Crystal & Symmetry & Method & Remark & Result \\
\hline
Nb$_5$Ir & Cmmm & DFT-r2SCAN & - & theoretical density 10.55 g/cm3; ⟨d$_{NN}$⟩ 2.783 angstrom; cell length a 4.607 angstrom; cell parameter along the b axis 13.71 angstrom; c 3.272 angstrom; mean first-shell distance ⟨R⟩ for the Nb site 2.922 angstrom \\
W$_6$IrAl & Pm$\bar{3}$ & PET-OMat-S (machine-learned potential) & without LO-TO splitting & highest-frequency Γ mode without LO–TO splitting 335 cm^-1 \\
C$_4$S$_6$ & P2$_1$/c & SevenNet-0+D3(BJ) (machine-learned potential) & without LO-TO splitting & highest-frequency Γ mode without LO–TO splitting 1526 cm^-1 \\
La$_6$In$_2$NO & Fm$\bar{3}$m & DFT-r2SCAN & - & volume per atom 26.7 A^3/atom \\